Simulation summary

TASK predicts that O vacancy with added N near the amorphous SiO2/amorphous InGaZnO4 interface (model 2) (0.5 Å into the a-InGaZnO4 from interface 1) (remark: one site in one model; the glass itself may hold the carrier; the passivant doesn't stay bonded at the defect; includes a wider rearrangement of the stack; an unsure charge correction; the same calculation in HSE06 missed its lab check) has a thermodynamic charge-state transition energy (+5/+4) measured from the valence band top of amorphous InGaZnO4 of 0.14 eV.
r2SCAN meta-GGA predicts that N_O defect near the interface between amorphous Al2O3 and the amorphous InGaZnO4 beneath it (at a depth of 0.6 Å in amorphous InGaZnO4 from interface 2, with 1 Al, 1 Ga and 1 In nearest neighbors) (remark: one site in one model; one charge is only metastable; the glass itself may hold the carrier; includes a wider rearrangement of the stack; not converged with the cell's size; an unsure charge correction; the same calculation in HSE06 missed its lab check) has a thermodynamic charge-state transition energy (+2/+1) measured from the valence band top of amorphous InGaZnO4 of -0.27 eV.
TASK predicts that extra O atom at an interstitial site near the amorphous HfO2/amorphous InGaZnO4 interface (d = 3.8 Å from interface 1 into the a-HfO2, bonded to 3 Hf (charge +2), bonded to 1 Ga, 2 Hf and 1 In (charge -2)) (remark: one site in one model; a metastable level in HSE06; the defect moves or rebonds away from this site; the same calculation in HSE06 missed its lab check) has a thermodynamic charge-state transition energy (0/-1) measured from the valence band top of amorphous InGaZnO4 of 1.98 eV.